Q: What does r²SCAN give for O diffusing interstitially in N6 Ta5 (P63/mcm) (remark: not checked against measurements; the real crystal is probably full of vacancies, unlike this ideal one; a lower path may have been missed)?
A: The diffusion barrier along [001] without ZPE correction is 2.00 eV and the ZPE-corrected diffusion barrier along [001] is 1.95 eV.